{"compound": "loss of Br⁻ from SnBr2I on gas-phase electron attachment to leave neutral SnBrI", "method": "PBE0-D3(BJ)//ωB97X-D3(BJ)", "remark": "not checked against measurements", "thermochemical threshold at 0 K [eV]": -1.64}